Calculated properties

optB88-vdW//rev-vdW-DF2 run on cyclo[CH2CH2CH2CH2CH2] adsorbed on Ru(0001) (remark: the same calculation in rev-vdW-DF2 missed its lab check on binding energies) finished: adsorption free energy in the harmonic approximation at 200 °C and 10 Pa = 0.45 eV, adsorption free energy in the harmonic approximation at 300 °C and 10 Pa = 0.69 eV, adsorption free energy in the harmonic approximation at 400 °C and 10 Pa = 0.93 eV
GGA-PBEsol run on Σ19 (116)[1-10] symmetric tilt grain boundary in CsCl-type RuAl (remark: not checked against measurements) finished: σGB (grain boundary energy) = 1.582 J/m2
rev-vdW-DF2 run on Nb(CH3)Cl adsorbed on Si-terminated NbSi2(10-12) (remark: this method missed its lab check) finished: E_f (vs. Nb(s), CH4(g), HCl(g), H2(g)) = -1.44 eV
ωB97M-V//ωB97X-D3(BJ) run on the gas-phase dissociative ionization e⁻ + Ga(CH2Ph)Cl2 → Ga(CH2Ph)Cl⁺ + Cl + 2 e⁻ (remark: not checked against measurements) finished: thermodynamic threshold (T = 0 K) = 11.06 eV
DLPNO-CCSD(T)/CBS//B3LYP-D4 plus ωB97M-V/SMD solvation run on oxidation of the Si–Si bond in the silicon cluster model SiH2(OH)-Si(OH)3 by HO2⁻ in aqueous solution, 3 additional explicit water molecules, 1 M etchant, stepwise oxidation (remark: this method missed its lab check) finished: activation free energy at 25 °C (largest rise from the reactants or any earlier minimum) = 31.3 kJ mol⁻¹, log10 of the Eyring rate constant per bond (s⁻¹) at 25 °C and 1 M etchant = 7.3
r²SCAN+rVV10 run on clean Si(001)-(2×1) surface, reaction SiH2(g) → SiH2* (addition to dangling bonds; the Si atom bridges the two sites) at neighbouring atoms of two dimers in one row (bare Ge and bare Ge), surface supercell of 2.36 nm² (remark: not checked against measurements; a state with two lone dangling bonds may have a lower, spin-polarized form; a structure isn't fully relaxed) finished: reaction energy ΔE, separated reactants → product = -3.26 eV
HSE06 on r²SCAN+rVV10 geometries run on wurtzite-structure ZnO with 66.7% of its cation sites occupied by Mg, (0001) film, -2% biaxial strain, one Mg32Zn16O48 SQS, lowest-barrier unconstrained switching path found, 48 f.u. finished: calculated electronic band gap (at the transition state) = 4.17 eV
r²SCAN-D4/SMD//B3LYP-D4 run on F⁻-induced Si–C bond scission in Si(OH)3–CH3 (low-k SiCOH cluster model) in aqueous solution, microsolvated by 3 extra waters, 1 mol/L etchant, associative route (remark: this method missed its lab check) finished: activation free energy at 25 °C (largest rise from the reactants or any earlier minimum) = 146.7 kJ mol⁻¹, log10 of the Eyring rate constant per bond (s⁻¹) at 25 °C and 1 M etchant = -12.9
RPBE//rev-vdW-DF2 run on acetylacetonate (acac) adlayer on Mo(321), 1.11 nm² cell, acac: acetylacetonate (remark: not checked against measurements; at best metastable in rev-vdW-DF2; a forced packing, past saturation) finished: adlayer formation energy per adsorbate at 5.4 nm⁻², from CH4(g), H2O(g) and H2(g) = 6.79 eV
r²SCAN run on amorphous InGaZnO4 cooled from the melt at 3 K/ps, O atom (bonded to 2 In and 1 Ga; 3.12 Å from the defect) at an O vacancy holding one H (charge -1; as H on metal; the missing O was bonded to 1 Ga and 2 Zn; nearest metals Ga at 1.8 Å, Zn at 2.0 Å, Zn at 2.7 Å, Ga at 3.0 Å and Ga at 3.3 Å) (remark: not checked against measurements; a learned potential made the glass; metals trap two of the electrons, and in HSE06 such forms are almost never as stable as charge +1; includes a lasting rearrangement of the glass; without the cell's charged background, about 0.2 eV higher per unit of positive charge; with the core hole its sign may differ) finished: initial-state O 1s core-level shift (CLS) from the mean O binding energy in the defect-free film = -0.41 eV, O 1s binding energy shift in the initial-state approximation, relative to the same atom without the defect = 0.08 eV
r²SCAN-D4/SMD//B3LYP-D4 with 12 explicit outer waters run on the aqueous equilibrium [TaO(OH)3(H2O)2] + Br⁻ + H⁺ ⇌ [TaBr(OH)4(H2O)] + H2O (remark: not checked against measurements, and ωB97M-V/SMD's mean absolute error on binding constants is 1.8 log units) finished: log10(Keq) at T = 25 °C = -5.0
HSE06 on r²SCAN+rVV10 geometries run on a free-standing (001) film of 2 cation layers cut from polar orthorhombic (Pca21) HfO2, polar axis c, with 1 × (F⁻ added on the positive face and O replaced by F on the negative face) per 26 Å² cell, faces named by its polarization as cut (remark: not checked against measurements; the film left that phase as it relaxed, and what it became depends on the search) finished: surface excess energy per unit area, averaged over the top and bottom surfaces and referenced to the crystal and free HF and H2O at 0 K = 0.817 J/m2, relative energy ΔE with the bulk m-phase (P21/c) and isolated HF and H2O at 0 K as reference states = 740.8 meV per cation, vacuum level (VL) offset of the +P face with respect to the −P face = 1.05 eV
r²SCAN run on Rh on W's site in amorphous Ru46W28N26, mean over sites (remark: not checked against measurements; a learned potential made the glass; only 2 sites gave a value; sites were chosen for an easy hop of the host's atom) finished: energy barrier for hopping into an adjacent W vacancy = 0.96 eV
G0W0@PBEsol on r²SCAN+rVV10 geometries run on anatase TiO2, (101) film at -3% biaxial strain, space group C2/m (remark: not checked against measurements) finished: calculated electronic band gap = 4.01 eV
ωB97X-D3(BJ) run on gaseous ZrCl3(NMe2), name: trichloro(dimethylamido)zirconium finished: zero-point vibrational energy = 2.344 eV
ωB97M-V//ωB97X-D3(BJ) run on electron-impact ion-pair formation from gas-phase GeCl3(NC4H8) yielding GeCl3⁻ and rearranged NC4H8⁺, ligand: pyrrolidino (remark: not checked against measurements) finished: thermodynamic threshold (T = 0 K) = 4.35 eV
rev-vdW-DF2//r²SCAN+rVV10 run on SiMe3(NMe2) adsorbed on a free monolayer of MoS2, non-dissociative adsorption, θ = 0.72 nm⁻² (remark: not checked against measurements) finished: adsorption energy (negative if bound) = -0.54 eV
r²SCAN+rVV10 run on cluster of 6 Ta atoms on a WSe2 monolayer, most stable isomer lying flat on the surface finished: d_min(Ta-Ta) in the cluster = 2.38 Å, nearest-neighbour distance to surface Se = 2.57 Å, cluster charge by Bader (QTAIM) partitioning = 1.36 e, Hirshfeld net spin population N↑ − N↓ of the cluster = 2.2 μB, cluster–support adhesion energy, E_adh (gas-phase cluster fixed in the adsorbed geometry as reference, positive for binding) = 5.13 eV
r²SCAN run on amorphous In-Ga-Zn oxide (In:Ga:Zn = 2:2:1), O atom (bonded to 2 In, 1 Ga and 1 Zn; 3.15 Å from the defect) at interstitial H (charge -1; as a hydroxyl; nearest metals Zn at 2.5 Å, In at 2.7 Å, In at 2.8 Å, Ga at 2.9 Å and Zn at 2.9 Å) (remark: such values missed their lab check; a learned potential made the glass; it may ionize in a larger cell; metals trap two of the electrons, and in HSE06 such forms are almost never as stable as charge +1; includes a lasting rearrangement of the glass) finished: electric quadrupole coupling constant C_Q of the O-17 nucleus = 1.17 MHz, electric field gradient asymmetry parameter = 0.79
RPBE ΔSCF on r²SCAN+rVV10 geometries run on (111) surface of TiN with a full oxygen overlayer where the next nitrogen layer would lie and hydrogen on every third oxygen atom, C atom (bonded to 3 H and Al; one of 2 alike) of intact adsorbed AlMe2Cl, adsorption density 1.08 nm⁻² (remark: its lab check passed, but had no case like this; an idealized termination; the hole is probably overscreened in this small cell) finished: BE(C 1s) relative to the Fermi edge with single-line experimental calibration = 283.83 eV
r²SCAN+rVV10 run on monoclinic (P21/c) Hf0.25Zr0.75O2 with uncompensated vacancies on 6.25% of the O sites, stress-free, one quasi-random Zr24Hf8O60 cell finished: effective coordination of Hf atoms = 6.8, mean bond length at Hf sites = 2.129 Å, effective coordination of Zr atoms = 6.2, mean bond length at Zr sites = 2.136 Å, effective coordination of O atoms = 3.4, mean bond length at O sites = 2.135 Å
r²SCAN+rVV10 + transition-state theory with a kT/h prefactor run on Si DB with three C nearest neighbours near the interface of SiO2/4H-SiC, polar faces, 0.8 Å into the 4H-SiC from interface 1, the Si face, (0001), of 4H-SiC against SiO2, total charge 0, reaction: Si-H + HF → Si-F + H2 (remark: one path at one site in one model; not checked against measurements) finished: decadic logarithm of the forward rate constant in 1/s, corrected for zero-point energy, at 125 °C = -2.1, decadic logarithm of the forward rate constant in 1/s, corrected for zero-point energy, at 400 °C = 4.3, base-10 logarithm of the reverse rate constant (s⁻¹) including zero-point energy at 125 °C = -12.3, base-10 logarithm of the reverse rate constant (s⁻¹) including zero-point energy at 400 °C = -1.8
one-shot HSE06 on r²SCAN+rVV10 orbitals and geometries run on unsupported 5-cation-layer ZrO2 (111) slab cleaved from the monoclinic P21/c phase, with 3 adsorbed H2O per face in a 49 Å² surface unit cell (remark: not checked against measurements) finished: E_rel w.r.t. monoclinic P21/c bulk and H2O(g) at 0 K = 28.3 meV per cation
PBEsol ΔSCF on r²SCAN+rVV10 geometries run on clean NiAl(110), Br atom (bonded to Al and 2 Ni of the surface) of reacted HBr (split into Br (on Al and Ni) and H (on Ni)), adsorption density 1.08 nm⁻² (remark: not checked against measurements; other products may be lower) finished: chemical shift of the bromine 3d5/2 binding energy relative to bromine bonded to hydrogen in HBr vapour, corrected by adding the work function of the adsorbate-free surface = -3.25 eV